First-principles data

When the AlN–Al0.875Ga0.125N heterointerface grown on AlN(0001) is calculated with HSE06 with spin–orbit coupling (remark: this method failed a lab check: barrier for holes), the VBO (AlN − Al0.875Ga0.125N) is -0.0518 eV.

We ran a dielectric-dependent hybrid with spin–orbit coupling on the Ba0.5Pb0.5HfO3–Ba0.5Pb0.5Hf0.5Ti0.5O3 heterointerface grown on BiIn0.75Lu0.25O3(001) and found that its VBO (Ba0.5Pb0.5HfO3 − Ba0.5Pb0.5Hf0.5Ti0.5O3) is 0.0936 eV, its calculated band gap of Ba0.5Pb0.5HfO3 is 4.41 eV and its calculated band gap of Ba0.5Pb0.5Hf0.5Ti0.5O3 is 3.61 eV.

When BaZr0.25Hf0.75O3/La0.5Bi0.5Ga0.25Lu0.75O3 on BaZr0.25Hf0.75O3(001) is calculated with a dielectric-dependent hybrid with spin–orbit coupling, the VBO (BaZr0.25Hf0.75O3 − La0.5Bi0.5Ga0.25Lu0.75O3) is -0.781 eV, the calculated band gap of BaZr0.25Hf0.75O3 is 5.51 eV and the calculated band gap of La0.5Bi0.5Ga0.25Lu0.75O3 is 4.21 eV.

When the Zn0.25Cd0.75S–Ge heterointerface grown on Ge0.90625Sn0.09375(110) is calculated with HSE06 with spin–orbit coupling, the VBO (Zn0.25Cd0.75S − Ge) is -2.00 eV, the calculated band gap of Zn0.25Cd0.75S is 2.31 eV and the calculated band gap of Ge is 0.442 eV.

When the LaGaO3–SrSnO3 heterointerface grown on KTaO3(001) is calculated with a dielectric-dependent hybrid with spin–orbit coupling, the VBO (LaGaO3 − SrSnO3) is 0.698 eV, the calculated band gap of LaGaO3 is 5.46 eV and the calculated band gap of SrSnO3 is 4.53 eV.

We ran a dielectric-dependent hybrid with spin–orbit coupling on the PbHfO3–SrHfO3 heterointerface grown on PbHfO3(001) and found that its VBO (PbHfO3 − SrHfO3) is 1.27 eV, its calculated band gap of PbHfO3 is 3.48 eV and its calculated band gap of SrHfO3 is 6.43 eV.

We ran a dielectric-dependent hybrid with spin–orbit coupling on SrHfO3/LaScO3 on PbHfO3(001) and found that its VBO (SrHfO3 − LaScO3) is -0.520 eV, its calculated band gap of SrHfO3 is 6.43 eV and its calculated band gap of LaScO3 is 6.09 eV.

When the NaNbO3–LaGa0.25Sc0.75O3 heterointerface grown on SrTiO3(001) is calculated with a dielectric-dependent hybrid with spin–orbit coupling, the VBO (NaNbO3 − LaGa0.25Sc0.75O3) is -0.166 eV, the calculated band gap of NaNbO3 is 3.48 eV and the calculated band gap of LaGa0.25Sc0.75O3 is 6.41 eV.

We ran a dielectric-dependent hybrid with spin–orbit coupling on the β-Al0.75In0.5Ga0.75O3–β-In0.25Ga1.75O3 heterointerface grown on β-Al0.5Ga1.5O3(010) (remark: this method failed a lab check: barrier for holes) and found that its VBO (β-Al0.75In0.5Ga0.75O3 − β-In0.25Ga1.75O3) is 0.106 eV.

When the In0.0625Al0.1875Ga0.75N–GaN heterointerface grown on ZnO(0001) is calculated with HSE06 with spin–orbit coupling (remark: this method failed a lab check: barrier for holes), the VBO (In0.0625Al0.1875Ga0.75N − GaN) is -0.123 eV.

When the Si0.09375Ge0.90625–ZnS0.625Se0.1875Te0.1875 heterointerface grown on GaAs(110) is calculated with HSE06 with spin–orbit coupling, the VBO (Si0.09375Ge0.90625 − ZnS0.625Se0.1875Te0.1875) is 1.48 eV, the calculated band gap of Si0.09375Ge0.90625 is 0.745 eV and the calculated band gap of ZnS0.625Se0.1875Te0.1875 is 2.25 eV.

We ran HSE06 with spin–orbit coupling on the Ge–Al0.75Ga0.25As heterointerface grown on Ge(110) and found that its VBO (Ge − Al0.75Ga0.25As) is 1.09 eV, its calculated band gap of Ge is 0.716 eV and its calculated band gap of Al0.75Ga0.25As is 1.95 eV.

We ran a dielectric-dependent hybrid with spin–orbit coupling on the β-Al1.25Ga0.75O3–β-Al1.25In0.25Ga0.5O3 heterointerface grown on β-Al0.5Ga1.5O3(010) (remark: this method failed a lab check: barrier for holes) and found that its VBO (β-Al1.25Ga0.75O3 − β-Al1.25In0.25Ga0.5O3) is 0.0716 eV.

When the InP–Hg0.5Cd0.5S heterointerface grown on InP(110) is calculated with HSE06 with spin–orbit coupling, the VBO (InP − Hg0.5Cd0.5S) is 0.415 eV, the calculated band gap of InP is 1.38 eV and the calculated band gap of Hg0.5Cd0.5S is 1.16 eV.

We ran HSE06 with spin–orbit coupling on Al0.9375Ga0.0625N/Al0.8125Ga0.1875N on AlN(10−10) (remark: this method failed a lab check: barrier for holes) and found that its VBO (Al0.9375Ga0.0625N − Al0.8125Ga0.1875N) is -0.104 eV.

We ran a dielectric-dependent hybrid with spin–orbit coupling on Y0.5Bi0.5Al0.25Sc0.75O3/BaTiO3 on KTa0.75Nb0.25O3(001) and found that its VBO (Y0.5Bi0.5Al0.25Sc0.75O3 − BaTiO3) is 0.615 eV, its calculated band gap of Y0.5Bi0.5Al0.25Sc0.75O3 is 4.05 eV and its calculated band gap of BaTiO3 is 3.20 eV.